Computed values

According to DFT-LDA, Sn5Ge3Si2 [Cm] (remark: doubtful: the gap is so narrow that the bands may be inverted) has a me* of 0.11 m0.
At the hybrid DFT (HSE06) level, CsC2N2Br [R-3m] shows a me* of 0.97 m0.
At the DFT (PBEsol) level, InZn3AgTe5 [P1] shows a me* of 0.06 m0.
At the DFT (r2SCAN) level, KIBr2 [R-3m] shows a me* of 0.72 m0.